Relaxed structures from a DFT study of interstitial W in Zn2SnO4 (P4122)

They can include metastable forms and reference structures, such as a clean host or a free molecule. Learned potentials proposed many of the starting structures, and made any amorphous part.

A periodic cell (O64Sn16WZn32, charge +4, atomic moments summing to 1.9 μB), relaxed in r2SCAN:
113
Lattice="6.133 6.133 -8.6148 6.133 -6.133 -8.6148 -6.133 6.133 -8.6148" pbc="T T T"
Zn 4.818 6.106 -23.696
O 4.562 3.18 -21.594
O 4.597 5.998 -21.63
O 7.741 3.215 -21.451
Sn 3.071 4.671 -21.518
Zn 6.162 4.711 -21.545
Zn 4.642 7.547 -20.596
O 2.917 4.587 -19.455
Sn 7.628 3.12 -19.409
O 6.212 4.566 -19.414
O 2.919 1.616 -19.254
O 9.054 1.605 -19.271
O 3.083 7.904 -19.299
O 6.195 1.6 -19.214
Zn 4.566 4.644 -18.329
O 1.558 0.064 -17.255
O 7.672 2.909 -17.276
O 1.544 2.981 -17.286
O 1.564 6.213 -17.327
O 1.577 9.069 -17.336
O 10.705 0.04 -17.153
O 7.649 0.126 -17.233
O 4.637 0.279 -17.158
Sn 9.274 1.443 -17.211
Sn 2.959 1.495 -17.187
W 6.122 1.565 -17.17
O 4.554 6.225 -17.167
Sn 3.04 7.578 -17.222
O 4.559 2.954 -17.105
Zn 1.513 4.633 -16.155
Zn 1.567 10.688 -16.157
O 6.098 1.679 -15.176
O 3.193 7.751 -15.163
O -0.066 1.583 -15.101
O 3.211 1.605 -15.119
O 9.342 1.589 -15.144
Zn -1.389 6.153 -15.076
Zn 4.739 6.18 -15.065
O -0.04 7.678 -15.131
Sn -1.394 9.177 -15.055
O 9.407 -1.574 -14.959
O 3.23 -1.526 -14.975
Sn -1.441 3.078 -15.047
Sn 4.619 3.169 -15
O -0.085 4.583 -15.017
O 3.146 4.62 -14.968
O 6.038 4.611 -15.007
O -0.02 10.673 -15.004
Zn 4.644 0.079 -14.935
Zn 1.522 1.595 -13.953
Zn 1.549 7.71 -14.004
Zn 7.752 1.576 -13.94
O 4.601 -2.85 -12.99
O 4.509 3.247 -12.959
Zn 0.003 4.803 -12.986
O 4.531 6.139 -12.976
Sn 3.067 -1.385 -12.897
O 7.702 -0.065 -12.874
O 4.598 -0.026 -12.949
O -1.585 3.243 -12.927
O 7.667 3.233 -12.865
Sn 3.045 4.767 -12.895
Zn 6.1 4.829 -12.899
O -1.57 6.07 -12.947
O 7.666 -2.883 -12.842
Zn 6.126 -1.355 -12.827
O 1.563 -0.025 -12.829
O 1.529 3.281 -12.807
O 1.522 6.12 -12.812
Zn 4.576 1.598 -11.806
Zn -1.619 7.682 -11.839
O -3.265 4.583 -10.907
Sn 7.552 -3.049 -10.755
O 2.951 -1.55 -10.83
O 6.182 -1.558 -10.788
Zn 1.365 0.029 -10.753
Zn 7.481 -0.011 -10.761
Sn 1.497 3.07 -10.758
Sn 7.513 3.098 -10.792
O 2.903 4.618 -10.817
O 6.165 4.606 -10.83
Zn 1.456 6.17 -10.786
O 6.185 -4.547 -10.681
O 2.929 1.582 -10.668
O 6.216 1.559 -10.728
O 0.015 1.657 -10.704
Zn -1.692 3.494 -10.578
O 0.029 4.54 -10.599
Zn 4.595 4.564 -9.672
Zn 4.588 -1.53 -9.648
O 1.561 0.077 -8.673
O 1.585 2.96 -8.681
Zn -0.523 4.73 -8.715
Zn 6.121 -4.74 -8.599
Zn 0.01 1.357 -8.575
Sn 3.078 1.44 -8.589
Zn 6.128 1.402 -8.616
O 4.555 -3.186 -8.509
O 4.572 0.078 -8.544
O 4.557 2.934 -8.517
O -1.56 2.972 -8.543
Zn 1.535 -1.481 -7.486
Zn 1.753 4.538 -7.463
O -0.129 4.647 -6.719
O -0.069 1.617 -6.51
O 3.205 1.593 -6.526
O 3.194 -1.573 -6.385
Sn -1.462 3.07 -6.413
Zn 1.555 1.6 -5.382
Sn 2.997 -1.372 -4.354
O 1.527 0.003 -4.248
Zn -1.529 1.6 -3.22
Zn 1.369 0.025 -2.137

A periodic cell (O64Sn16WZn32, charge +2), relaxed in r2SCAN with forces of up to 0.24 eV/Å left:
113
Lattice="6.133 6.133 -8.6148 6.133 -6.133 -8.6148 -6.133 6.133 -8.6148" pbc="T T T"
Zn 4.735 6.091 -23.704
O 4.545 3.152 -21.643
Zn 6.093 4.738 -21.57
O 4.519 6.043 -21.611
O 7.703 3.155 -21.488
Zn 4.557 7.658 -20.476
O 2.9 4.475 -19.478
O 6.16 4.558 -19.479
Sn 7.497 3.049 -19.424
O 2.92 1.535 -19.262
O 8.936 1.514 -19.308
O 2.897 7.649 -19.325
Zn 4.566 4.584 -18.332
Zn 6.089 1.318 -17.38
O 7.645 2.829 -17.357
O 1.486 2.883 -17.352
O 7.633 0.028 -17.263
Sn 9.155 1.374 -17.252
O 1.557 6.154 -17.301
Sn 3.049 7.547 -17.258
O 1.57 9.022 -17.332
O 1.569 0.036 -17.217
O 10.662 0.019 -17.207
Sn 3.005 1.472 -17.179
O 4.484 2.94 -17.16
O 4.537 6.199 -17.238
O 4.535 0.085 -17.139
Zn 1.545 4.542 -16.195
Zn 1.519 10.631 -16.14
O 5.998 4.486 -15.649
O -0.08 1.516 -15.174
O 9.338 1.525 -15.2
W 4.671 2.904 -15.183
Zn 4.702 6.085 -15.183
O -0.06 7.666 -15.17
O 3.201 7.664 -15.192
Zn 4.662 -0.106 -15.11
O 3.132 1.602 -15.126
Sn -1.432 3.023 -15.137
O -0.067 4.524 -15.085
Zn -1.359 6.096 -15.13
Sn -1.442 9.154 -15.099
O 6.037 1.701 -14.959
O 3.28 4.418 -15.029
O -0.088 10.666 -15.034
Zn 7.842 1.349 -14
Zn 1.477 1.549 -13.967
Zn 1.543 7.638 -14.038
Sn 6.229 4.21 -13.537
O 4.54 -2.891 -13.057
O 4.536 -0.1 -13.053
O -1.548 3.156 -13.06
Sn 3.011 -1.447 -12.965
O 4.303 2.977 -13.04
Zn 0.023 4.696 -12.972
O -1.501 6.036 -13.022
O 4.376 6.204 -12.999
O 7.69 -2.987 -12.862
Sn 9.195 -1.508 -12.928
Zn 6.101 -1.42 -12.947
O 7.672 -0.159 -12.864
O 1.52 -0.085 -12.886
O 7.871 3.023 -12.868
Sn 3.038 4.629 -12.946
Sn -2.966 4.665 -12.938
O 1.557 6.017 -12.926
O 1.498 3.198 -12.846
Zn 6.038 6.123 -11.942
Zn -1.593 7.648 -11.901
Zn 4.255 7.907 -11.887
Zn 4.51 1.436 -11.833
O 2.91 -1.649 -10.894
O 6.166 -1.619 -10.856
O -3.096 4.4 -10.872
O 2.933 4.518 -10.875
Sn 7.52 -3.131 -10.811
Zn 7.496 -0.071 -10.763
Zn 1.346 -0.004 -10.811
O 6.169 1.531 -10.761
Sn 1.411 3.042 -10.771
Sn 7.561 2.993 -10.771
O 0.063 4.564 -10.818
Zn 1.361 6.1 -10.833
O 0.006 7.666 -10.773
O 2.887 1.539 -10.705
O 0.028 1.556 -10.733
O 6.304 4.607 -10.631
Zn -4.258 5.936 -10.53
Zn 4.558 -1.602 -9.727
Zn 4.537 4.51 -9.661
Zn -1.47 4.54 -9.631
Zn 6.086 -4.828 -8.659
O 1.574 0.052 -8.745
O 1.569 2.893 -8.706
O 4.499 -3.257 -8.582
O 4.553 0.009 -8.603
Zn -0.002 1.338 -8.639
Zn 6.117 1.323 -8.639
Sn 3.07 1.406 -8.65
O 4.561 2.877 -8.557
O -1.575 2.898 -8.542
Zn 1.686 -1.595 -7.758
Zn 1.55 4.524 -7.548
O 3.22 1.52 -6.583
O -0.069 1.492 -6.51
Sn -1.435 3.011 -6.49
O 3.174 -1.633 -6.397
O -2.956 4.505 -6.416
O -0.088 4.545 -6.442
O 3.188 4.503 -6.389
Zn 1.601 1.552 -5.455
O 1.791 0.047 -4.14
O -0.083 1.551 -2.185

A periodic cell (O64Sn16WZn32, charge +2, atomic moments summing to 2.1 μB), relaxed in r2SCAN with forces of up to 0.46 eV/Å left:
113
Lattice="6.133 6.133 -8.6148 6.133 -6.133 -8.6148 -6.133 6.133 -8.6148" pbc="T T T"
Zn 4.777 6.12 -23.73
O 4.528 3.188 -21.638
Zn 6.106 4.779 -21.559
O 4.547 6.089 -21.64
O 7.656 3.25 -21.472
Zn 4.578 7.649 -20.445
O 2.878 4.559 -19.524
O 6.121 4.55 -19.462
Sn 7.49 3.057 -19.406
O 2.956 1.547 -19.313
O 9.047 1.604 -19.326
O 2.896 7.635 -19.315
Zn 4.51 4.56 -18.319
O 1.497 2.932 -17.43
O 1.573 0.07 -17.299
O 7.715 0.073 -17.27
Sn 9.211 1.45 -17.258
O 7.75 2.942 -17.343
Sn 3.089 7.552 -17.268
O 1.582 9.023 -17.322
O 4.556 0.066 -17.191
O 10.706 0.089 -17.2
Zn 6.13 1.36 -17.231
Sn 3.063 1.451 -17.238
O 4.549 2.924 -17.158
O 4.552 6.164 -17.175
W 0.188 4.514 -17.126
O 1.506 6.171 -17.093
Zn 1.546 10.707 -16.2
Zn 7.709 4.552 -16.141
O 6.069 1.54 -15.157
O 3.2 1.593 -15.174
O 9.313 1.563 -15.197
Zn 1.703 5.543 -15.183
O 3.159 7.667 -15.183
Zn 4.754 -0.017 -15.126
O -0.063 1.579 -15.144
Sn 4.723 3.048 -15.077
O -0.116 4.582 -15.064
Zn 4.816 6.094 -15.066
O -0.079 7.663 -15.12
Sn -1.44 9.194 -15.085
O -0.062 10.683 -15.057
Sn -1.499 2.992 -14.985
O 6.117 4.531 -15.008
Zn -1.5 6.181 -14.951
O 3.325 4.574 -14.893
Zn 1.563 1.605 -14.018
Zn 7.665 1.564 -14.036
Zn 1.53 7.841 -13.978
Zn 6.127 -1.411 -13.056
O 1.597 5.998 -13.138
O 4.531 -2.903 -13.018
Sn 3.018 -1.399 -13.02
Sn 9.199 -1.429 -12.979
O 4.579 -0.098 -12.976
O 7.662 -0.09 -12.955
O 4.612 3.161 -12.986
O 7.663 -2.915 -12.937
O 1.531 -0.027 -12.916
O -1.549 3.202 -12.946
Sn -3.073 4.692 -12.867
Zn 6.171 4.748 -12.931
O -1.539 6.034 -12.926
O 4.611 6.069 -12.936
O 1.599 3.224 -12.816
O 7.732 3.176 -12.837
Zn -0.006 4.715 -12.806
Sn 3.17 4.655 -12.815
Zn 4.595 1.526 -11.863
Zn -1.546 7.685 -11.85
O 2.772 -1.541 -10.963
Zn 7.536 0.034 -10.95
Sn 7.614 -3.166 -10.915
O 6.183 -4.589 -10.753
Zn 1.298 -0.008 -10.81
Sn 1.447 3.032 -10.752
Sn 7.563 3.045 -10.779
O -3.207 4.517 -10.819
O 6.191 4.536 -10.815
O 0.09 4.555 -10.782
O 2.913 4.583 -10.794
O 2.957 1.547 -10.683
O 6.208 1.515 -10.705
O 0.05 1.554 -10.701
Zn 1.387 6.098 -10.698
O 0.075 7.635 -10.743
O 6.248 -1.58 -10.636
Zn 4.274 -1.458 -9.932
Zn -1.553 4.565 -9.663
Zn 4.595 4.574 -9.676
O 1.61 0.013 -8.687
O 1.595 2.885 -8.695
Zn 6.146 -4.799 -8.64
O 4.679 -0.038 -8.562
Zn 0.015 1.334 -8.611
Sn 3.085 1.395 -8.629
Zn 6.13 1.515 -8.622
O 4.669 -3.071 -8.498
O -1.576 2.898 -8.546
O 4.562 2.894 -8.546
Zn 1.553 4.555 -7.575
O 3.209 1.54 -6.564
O -0.076 1.54 -6.532
Sn -1.452 3.04 -6.48
O -0.084 4.542 -6.481
O -2.945 4.533 -6.439
O 3.211 4.54 -6.423
O 3.214 -1.593 -6.326
Zn 1.539 1.51 -5.424
O 1.585 -0.054 -4.233
Zn -1.562 1.576 -3.255
Zn 1.367 -0.035 -2.144

A periodic cell (O64Sn16WZn32, charge +6), relaxed in r2SCAN with forces of up to 0.15 eV/Å left:
113
Lattice="6.133 6.133 -8.6148 6.133 -6.133 -8.6148 -6.133 6.133 -8.6148" pbc="T T T"
O 6.08 4.595 -23.669
Zn 4.787 6.14 -23.717
O 4.58 3.315 -21.679
O 4.558 6.069 -21.673
Zn 6.142 4.777 -21.583
O 7.675 3.215 -21.422
Zn 4.552 7.609 -20.602
O 2.935 4.56 -19.473
Sn 7.551 3.155 -19.399
O 6.161 4.596 -19.421
O 2.993 1.538 -19.229
O 8.971 1.593 -19.235
O 3.051 7.821 -19.239
O 6.182 1.562 -19.054
Zn 4.552 4.661 -18.319
O 1.632 0.073 -17.271
O 4.726 0.248 -17.282
O 7.539 2.868 -17.256
O 1.595 3.006 -17.299
O 1.529 6.194 -17.302
O 1.591 9.05 -17.279
O 10.7 0.061 -17.187
Zn 0.026 1.369 -17.209
Sn 2.978 1.542 -17.151
Sn 9.332 1.498 -17.234
O 7.571 0.162 -17.067
W 6.205 1.384 -17.11
O 4.697 2.868 -17.083
O 4.552 6.152 -17.088
Sn 3.032 7.51 -17.13
Zn 1.519 4.646 -16.128
Zn 1.574 10.689 -16.148
O -0.038 1.607 -15.152
O 6.129 1.618 -15.232
O 9.323 1.638 -15.196
Zn -1.39 6.163 -15.165
O 3.286 1.568 -15.128
Sn -1.409 3.106 -15.086
O -0.106 7.711 -15.116
O 3.186 7.708 -15.076
Sn -1.433 9.249 -15.141
O 9.309 -1.553 -15.012
O 5.989 -1.482 -14.987
Sn 4.647 3.167 -14.987
O -0.089 4.634 -15.002
O 3.163 4.572 -14.971
Zn 4.755 6.18 -14.997
O 3.186 -1.539 -14.941
Zn 4.594 -0.022 -14.889
O 6.081 4.569 -14.948
Zn 1.506 7.734 -14.014
Zn 1.516 1.576 -13.93
Zn 7.826 1.573 -13.892
O -1.576 3.232 -13.015
O 4.542 3.225 -12.955
Zn 0.038 4.742 -12.986
O 4.532 -2.883 -12.942
Sn 3.037 -1.406 -12.856
Sn 9.17 -1.398 -12.941
Zn 6.099 -1.342 -12.874
O 4.532 -0.018 -12.896
Sn 3.061 4.739 -12.907
O 1.539 6.105 -12.879
O 4.564 6.09 -12.916
O 7.766 -2.957 -12.809
O 1.534 -0.025 -12.809
O 7.681 -0.033 -12.847
O 1.57 3.25 -12.805
O 7.707 3.203 -12.799
Zn 6.122 4.779 -12.842
O -1.586 6.063 -12.679
Zn -2.002 7.88 -12.21
Zn 4.566 1.588 -11.76
Zn 1.505 6.181 -10.91
Sn 7.544 -3.015 -10.755
O 2.899 -1.565 -10.789
O 6.183 -1.536 -10.832
O -3.052 4.505 -10.848
O 2.899 4.642 -10.812
O 6.24 4.583 -10.78
O 0.043 4.653 -10.764
O 6.19 -4.526 -10.659
Zn 7.49 0.012 -10.747
Zn 1.317 0.068 -10.749
O 2.873 1.591 -10.669
O 6.216 1.579 -10.704
O -0.071 1.766 -10.687
Sn 1.478 3.113 -10.736
Sn 7.579 3.064 -10.714
Zn -1.571 5.88 -10.63
Zn -1.478 3.354 -10.222
Zn 4.585 -1.484 -9.709
Zn 4.598 4.564 -9.693
O 1.528 0.079 -8.676
O 1.551 2.941 -8.676
O 4.549 0.098 -8.585
Sn 3.044 1.445 -8.599
Zn 6.117 1.412 -8.62
O 4.526 2.938 -8.564
O 4.559 -3.131 -8.537
Zn -0.013 1.352 -8.505
O -1.58 2.817 -8.415
Zn 1.531 -1.432 -7.461
Zn 1.498 4.389 -7.371
O 3.214 1.579 -6.511
O 3.218 -1.52 -6.383
O -0.07 1.601 -6.437
Sn -1.473 3.078 -6.386
Zn 1.543 1.547 -5.369
Sn 3.02 -1.46 -4.348
O 1.592 -0.043 -4.183
Zn -1.524 1.598 -3.237
Zn 1.314 0.036 -2.125

A periodic cell (O64Sn16WZn32, charge +3, atomic moments summing to 0.9 μB), relaxed in r2SCAN with forces of up to 0.13 eV/Å left:
113
Lattice="6.133 6.133 -8.6148 6.133 -6.133 -8.6148 -6.133 6.133 -8.6148" pbc="T T T"
Zn 4.718 6.07 -23.731
O 4.54 3.159 -21.649
Zn 6.09 4.738 -21.583
O 4.517 6.035 -21.63
O 7.705 3.162 -21.491
Zn 4.59 7.625 -20.478
O 2.889 4.487 -19.495
O 6.145 4.57 -19.482
O 6.12 1.548 -19.375
Sn 7.479 3.064 -19.426
O 2.891 1.527 -19.307
O 8.906 1.521 -19.309
O 2.933 7.62 -19.308
Zn 4.534 4.615 -18.379
Zn 6.1 1.303 -17.37
O 1.484 2.876 -17.367
Sn 9.145 1.374 -17.261
O 7.611 2.835 -17.348
O 1.567 6.138 -17.303
O 1.594 9 -17.307
O 10.656 0.018 -17.229
O 4.536 0.09 -17.153
Sn 2.98 1.435 -17.238
O 4.421 2.957 -17.163
O 4.567 6.157 -17.179
Sn 3.067 7.513 -17.239
Zn 1.516 4.531 -16.201
Zn 1.521 10.626 -16.141
O 5.988 4.388 -15.411
O -0.096 1.506 -15.194
O 9.319 1.52 -15.208
O 3.107 1.633 -15.19
W 4.603 2.925 -15.229
O -0.059 7.651 -15.168
O 3.209 7.672 -15.177
Zn 4.698 -0.093 -15.123
Sn -1.449 3.013 -15.137
O -0.072 4.505 -15.07
Zn -1.357 6.083 -15.124
Zn 4.701 6.125 -15.122
Sn -1.438 9.14 -15.1
O 5.987 1.717 -14.981
O 3.255 4.439 -15.028
O -0.089 10.657 -15.047
Zn 7.799 1.365 -14.03
Zn 1.446 1.546 -13.992
Zn 1.537 7.648 -14.041
Sn 6.314 4.303 -13.346
O 4.477 3.067 -13.153
O 4.544 -2.848 -13.068
O 4.522 -0.061 -13.078
O -1.517 3.131 -13.054
Sn 3.002 -1.422 -12.981
Zn 6.095 -1.393 -12.957
Zn 0.041 4.674 -12.979
O -1.485 6.039 -13.01
O 4.368 6.247 -12.979
O 7.683 -2.99 -12.869
Sn 9.182 -1.505 -12.949
O 1.509 -0.071 -12.9
O 7.667 -0.145 -12.884
O 7.875 3.024 -12.85
O 1.579 3.178 -12.86
Sn -2.904 4.645 -12.92
Sn 3.041 4.667 -12.948
O 1.547 6.022 -12.923
Zn 4.543 1.461 -11.852
Zn -1.586 7.667 -11.914
Zn 4.188 7.983 -11.9
Zn 5.936 6.197 -11.79
O 2.898 -1.638 -10.904
O 6.157 -1.592 -10.868
O -3.066 4.38 -10.861
O 2.978 4.496 -10.897
O 5.989 -4.497 -10.768
Sn 7.506 -3.105 -10.821
Zn 7.5 -0.064 -10.775
Zn 1.355 -0.012 -10.81
O 6.183 1.539 -10.763
Sn 1.448 3.03 -10.78
O 0.088 4.543 -10.835
Zn 1.334 6.111 -10.842
O 0.055 1.549 -10.73
O 2.922 1.529 -10.716
Sn 7.608 2.962 -10.728
O 6.312 4.575 -10.641
Zn -4.243 5.907 -10.569
Zn 4.548 -1.601 -9.738
Zn -1.431 4.515 -9.625
Zn 4.542 4.484 -9.635
Zn 6.075 -4.817 -8.659
O 1.564 0.023 -8.721
O 1.587 2.876 -8.716
O 1.502 6.148 -8.668
O 4.471 -3.248 -8.579
O 4.558 -0.008 -8.592
Zn 0.008 1.341 -8.634
Zn 6.126 1.3 -8.627
Sn 3.074 1.378 -8.646
O 4.567 2.85 -8.553
O -4.587 6.146 -8.643
O -1.554 2.873 -8.542
Zn 1.659 -1.617 -7.716
Zn 1.561 4.513 -7.566
O 3.223 1.503 -6.576
O -0.062 1.492 -6.492
Sn -1.426 3.025 -6.494
O -0.075 4.55 -6.457
O 3.16 -1.645 -6.373
O -2.946 4.526 -6.43
O 3.191 4.493 -6.406
Zn 1.609 1.546 -5.444
O 1.742 -0.038 -4.154

A periodic cell (O64Sn16WZn32, charge +5, atomic moments summing to 1 μB), relaxed in r2SCAN with forces of up to 0.16 eV/Å left:
113
Lattice="6.133 6.133 -8.6148 6.133 -6.133 -8.6148 -6.133 6.133 -8.6148" pbc="T T T"
Zn 4.792 6.133 -23.726
O 4.573 3.293 -21.66
O 4.562 6.045 -21.677
Zn 6.146 4.763 -21.577
O 7.684 3.227 -21.428
Zn 4.555 7.589 -20.624
O 2.935 4.571 -19.481
Sn 7.597 3.158 -19.395
O 6.179 4.589 -19.418
O 8.983 1.591 -19.261
O 2.944 1.587 -19.245
O 3.053 7.806 -19.242
O 6.118 1.637 -19.104
Zn 4.556 4.659 -18.323
O 1.579 0.071 -17.283
O 4.63 0.259 -17.301
O 7.639 2.904 -17.273
O 1.561 3.003 -17.298
O 1.525 6.19 -17.3
O 1.586 9.039 -17.284
O 10.701 0.068 -17.182
Zn -0.005 1.402 -17.22
Sn 2.95 1.523 -17.158
Sn 9.292 1.481 -17.219
O 7.614 0.191 -17.141
W 6.151 1.479 -17.138
O 4.618 2.911 -17.091
O 4.552 6.152 -17.089
Sn 3.029 7.504 -17.125
Zn 1.562 10.689 -16.158
Zn 1.508 4.637 -16.128
O 6.127 1.633 -15.245
O 9.338 1.632 -15.162
Zn -1.393 6.158 -15.166
O -0.04 1.605 -15.137
O 3.265 1.575 -15.123
Sn -1.416 3.098 -15.072
O -0.095 7.695 -15.096
O 3.191 7.711 -15.075
Sn -1.436 9.226 -15.117
O 9.311 -1.571 -15.017
O 3.189 -1.54 -14.969
O 6.004 -1.482 -15.02
Zn 4.615 -0.021 -14.964
Sn 4.618 3.168 -14.988
O -0.094 4.633 -14.983
O 3.145 4.588 -14.957
O 6.068 4.563 -14.963
Zn 4.761 6.18 -14.991
O -0.056 10.709 -15.049
Zn 1.522 7.725 -13.989
Zn 1.528 1.58 -13.941
Zn 7.807 1.58 -13.911
O 4.532 -2.879 -12.96
Sn 9.162 -1.412 -12.953
O -1.578 3.234 -12.995
O 4.537 3.23 -12.955
Zn 0.032 4.765 -12.964
Sn 3.048 -1.393 -12.887
Zn 6.109 -1.343 -12.9
O 4.547 -0.011 -12.944
O 7.688 -0.026 -12.856
Sn 3.054 4.748 -12.891
Zn 6.118 4.77 -12.856
O 4.562 6.092 -12.916
O 7.72 -2.919 -12.826
O 1.537 -0.025 -12.82
O 7.706 3.211 -12.804
O 1.57 3.25 -12.803
O 1.536 6.116 -12.818
O -1.573 6.061 -12.587
Zn -1.744 7.913 -11.981
Zn 4.574 1.577 -11.786
Sn 7.543 -3.016 -10.766
O 2.925 -1.543 -10.817
O 6.182 -1.531 -10.837
Zn 7.496 0.007 -10.756
Zn 1.331 0.055 -10.755
O -3.068 4.472 -10.838
O 2.915 4.617 -10.802
O 6.233 4.576 -10.783
Zn 1.505 6.151 -10.809
O 6.169 -4.512 -10.678
O 2.888 1.577 -10.672
O 6.214 1.571 -10.711
O -0.063 1.738 -10.698
Sn 1.488 3.093 -10.741
Sn 7.574 3.059 -10.723
O 0.05 4.612 -10.749
Zn -1.579 5.789 -10.542
Zn -1.478 3.29 -10.255
Zn 4.593 -1.499 -9.702
Zn 4.605 4.564 -9.672
O 1.535 0.076 -8.675
O 1.56 2.939 -8.681
O 4.553 0.093 -8.583
Sn 3.047 1.445 -8.597
Zn 6.117 1.411 -8.619
O 4.553 -3.145 -8.525
Zn -0.005 1.343 -8.495
O 4.539 2.927 -8.549
O -1.578 2.805 -8.426
Zn 1.535 -1.457 -7.472
Zn 1.512 4.496 -7.459
O 3.219 1.562 -6.513
O 3.223 -1.509 -6.364
O -0.059 1.596 -6.432
Sn -1.454 3.083 -6.4
Zn 1.566 1.564 -5.346
Sn 3.026 -1.438 -4.328
O 1.576 -0.047 -4.184
Zn -1.559 1.606 -3.23
Zn 1.284 0.051 -2.136

A periodic cell (O64Sn16WZn32, charge +6), relaxed in r2SCAN with forces of up to 0.13 eV/Å left:
113
Lattice="6.133 6.133 -8.6148 6.133 -6.133 -8.6148 -6.133 6.133 -8.6148" pbc="T T T"
Zn 4.771 6.132 -23.839
O 6.075 4.615 -23.684
Zn 6.264 4.694 -21.723
O 4.644 3.298 -21.622
O 7.688 3.236 -21.384
O 4.532 6.14 -21.218
Zn 3.559 7.889 -21.221
O 3.238 4.675 -19.46
O 9.011 1.546 -19.256
O 6.02 1.836 -19.281
Sn 7.642 3.047 -19.341
O 6.008 4.743 -19.331
O 3.075 1.77 -19.23
W 4.817 6.199 -19.242
O 3.233 7.447 -19.242
Zn 4.557 3.319 -18.803
O 4.575 6.195 -17.412
O 7.644 0.097 -17.257
O 1.585 2.93 -17.278
O 7.677 2.967 -17.292
O 1.615 6.224 -17.283
O 1.615 9.101 -17.344
O 10.655 0.094 -17.212
Sn 9.158 1.457 -17.175
O 4.511 -0.003 -17.113
Zn 6.077 1.326 -17.139
Sn 3.011 1.372 -17.098
Sn 3.009 7.645 -17.078
O 4.533 2.8 -16.999
Zn 1.605 4.58 -16.137
Zn 7.643 4.607 -16.113
O -0.097 1.552 -15.103
O 5.992 1.554 -15.08
O 9.36 1.561 -15.07
Sn -1.396 3.131 -15.126
Zn -1.34 6.141 -15.092
O -0.028 7.735 -15.136
O 3.231 7.681 -15.069
Sn -1.407 9.217 -15.105
O 3.188 -1.599 -14.951
O 9.388 -1.5 -14.981
Zn 4.71 -0.007 -15.021
O 3.153 1.57 -15.049
Sn 4.656 3.087 -14.986
O -0.02 4.602 -15.043
O 6.096 -1.56 -14.928
O 3.212 4.62 -14.939
O 6.044 4.599 -14.948
Zn 4.717 6.151 -14.883
Zn 7.569 1.469 -14.088
Zn 1.494 1.566 -13.935
Zn 1.526 7.666 -13.927
O -1.542 3.292 -13.064
Sn 9.179 -1.493 -12.958
O -1.557 6.062 -13.033
O 4.554 -2.901 -12.92
Sn 3.092 -1.42 -12.895
Zn 6.128 -1.345 -12.851
O 4.57 -0.042 -12.898
O 4.548 3.261 -12.934
Zn 0.001 4.727 -12.917
Sn 3.016 4.724 -12.862
Zn 6.046 4.866 -12.879
O 4.489 6.116 -12.87
O 1.538 -0.08 -12.755
O 7.795 -0.032 -12.785
O 1.541 3.195 -12.767
O 1.499 6.093 -12.769
O 7.75 -2.931 -12.747
O 7.966 2.963 -12.747
Zn -1.55 7.622 -12.013
Zn 4.584 1.612 -11.836
O -3.224 4.525 -10.852
O 2.937 -1.589 -10.8
O 6.253 -1.548 -10.774
O 0.015 4.547 -10.769
O 2.883 4.589 -10.798
O 6.13 4.607 -10.848
O 6.206 -4.572 -10.695
Sn 7.547 -3.086 -10.701
Zn 1.748 0.022 -10.72
Zn 7.476 0.012 -10.714
O -0.06 1.372 -10.729
O 6.237 1.584 -10.693
Sn 1.434 3.128 -10.72
Sn 7.477 3.159 -10.746
Zn 1.36 6.125 -10.707
O 2.911 1.648 -10.644
Zn -1.598 4.55 -9.652
Zn 4.524 4.607 -9.686
Zn 4.617 -1.554 -9.634
O 1.537 0.123 -8.676
O 1.543 2.946 -8.667
O -4.613 6.182 -8.702
Zn 6.099 -4.743 -8.616
O 4.559 0.082 -8.557
Zn 6.123 1.362 -8.607
Sn 3.09 1.474 -8.559
O 4.535 -3.213 -8.541
O 4.565 2.949 -8.537
O -1.524 2.839 -8.45
Zn 0.148 1.504 -8.297
Zn -4.542 4.612 -7.543
Zn 1.531 4.629 -7.503
O 3.2 1.642 -6.5
O 3.181 -1.558 -6.395
O -0.085 1.542 -6.354
Sn -1.421 3.087 -6.357
Zn 1.589 1.55 -5.3
Sn 3.061 -1.404 -4.333
O 1.554 -0.076 -4.189
Zn -1.58 1.584 -3.149
Zn 1.348 -0.001 -2.127
